Calculations on LiBaBr3 (Pnma, No. 62) with HSE yield a calculated least direct gap of 4.91 eV.